Simulation summary

r2SCAN+rVV10 predicts that an Al atom (in C2H6Al; bonded to 2 C, and to 2 F of the surface) of reacted AlMe3 (split into C2H6AlF (with F from the slab, on F) and CH3 (on Si)) on F-terminated Si(100)-(2×1) (one F per dimer atom) (coverage 0.85 × 10¹⁴ cm⁻²) (remark: other products may be lower) has a bond distance R(Al–C) of 1.94 Å, a closest Al–F contact distance to the surface of 1.72 Å, a max. Al-F bond length (adsorbate-substrate) of 2.02 Å and a height along the surface normal, measured from the adsorbate-free slab's topmost heavy atom of 0.6 Å.